C4PbSi3 (P3m1), Pb-site Ga, 1-in-4 replacement by PET-MAD-S 1.6 (machine-learned potential) → energy of substitution -3.3 eV
diamond-cubic germanium (Fd-3m), substitutional Sn, 1-in-32 replacement by r²SCAN → unit-cell edge length a 5.703 Å, average distance from the dopant site to its 4 nearest neighbors 2.598 Å, ΔV_atom/V_atom 1.446 %
Mg3O5Zn2 (001) (Immm), 15.0-Å-thick slab by GGA-PBEsol → EA 3.0 eV
CrWN2 (Pmm2) by LDA (remark: doubtful) → calculated electronic band gap 0.0 eV
Al3Ga3As2Sb4 (C222) by PET-OMat-S (machine-learned potential) → E_f -0.2 eV atom⁻¹
Co2PtSi6 (P-3m1) by GGA-PBEsol → unit-cell edge length a 3.797 Å, length of lattice vector c 9.773 Å, density 6.552 g/cc, ⟨dNN⟩ 2.292 Å, shortest nearest-neighbor distance 2.239 Å
AlGaSb2 (11-20) (R3m), 4.4-Å-thick slab by HSE06@PBE → EA 3.6 eV
K4ICl3 (Pm-3m) by PBE+SOC → E_f -2.0 eV atom⁻¹
Hf4AlN3 (P63/mmc) by PBE+rVV10L → density of states within about 0.4 eV of the Fermi energy 0.244 states/eV per atom
lead sulfite (P2_1/m), neutral O monovacancy (site 1 of 2), supercell of 40 atoms by PBE0@PBE → calculated largest energy gap near the Fermi level 4.033 eV, calculated energy of the lowest unoccupied state relative to the highest occupied state 4.033 eV
rock-salt zinc oxide (110) (Fm-3m), 12.1-Å-thick slab by HSE06 → EA 4.5 eV [observed: ZnO (P63mc): electron affinity = 4.3 eV (n-type)]
CuF8Rh (Imm2) by r²SCAN+rVV10 → largest atomic spin magnetic moment 0.892 μB
α-cristobalite-like carbon dioxide (P4_12_12) by HSE06@PBE → calculated minimum direct band gap 9.147 eV
Co2AlFe (P4/mmm) by r²SCAN (remark: doubtful: the average over energy may be far from the value at the Fermi level itself, and can even change the other way) → density of states within about 0.4 eV of the Fermi energy 0.326 states/eV per atom, DOS spin polarization near EF 15.18 %
aluminum oxide, film, in (0001) orientation,, ~9 Å thick by PBE0@PBE → ionisation energy 8.4 eV
AlAsIn4Sb4 (P1) by GGA-PBE → E_f -0.2 eV atom⁻¹
Al8S3Se3Te2 (P3m1) by PBE+D3(BJ) → E_f -0.6 eV atom⁻¹
Ga2SSe (R3m), 2D slab, 2-layer-thick film by PBE+D3(BJ) → ⟨dNN⟩ 2.419 Å, thickness excluding van der Waals radii 12.60 Å, mean interlayer spacing ⟨d⟩ 7.854 Å
Al2GaInO6 (R3) by r²SCAN (remark: doubtful: it includes the strain energy of another functional's geometry) → E_f -2.5 eV atom⁻¹
As2GaIn2Sb (P3m1), Ga-site Hg (next to 3 As and 1 Sb), 1-in-6 replacement by GGA-PBE → energy of substitution 0.7 eV
Al5As6Ga (P3m1) by GGA-PBE → unit-cell edge length a 4.060 Å, length of lattice vector c 19.88 Å
rhombohedral BTO, neutral O interstitial, supercell of 35 atoms by HSEsol → calculated largest energy gap near the Fermi level 3.797 eV, calculated energy of the lowest unoccupied state relative to the highest occupied state 3.797 eV [observed: undoped BaTiO3 (tetragonal perovskite): band gap = 3.2 eV (approximate value)]
KO4Br (I41/a), (001) surface, 9.8 Å film by SevenNet-l3i5 (machine-learned potential) → specific surface energy 0.1 J m⁻²
titanium monoselenide, film, in (001) orientation,, thickness ~9 Å, B replacing the outermost Se atoms by GGA-PBE → density of states within about 0.2 eV of the Fermi energy 0.729 states/eV per atom, DOS spin polarization near EF -2.48 %, largest atomic spin magnetic moment 0.321 μB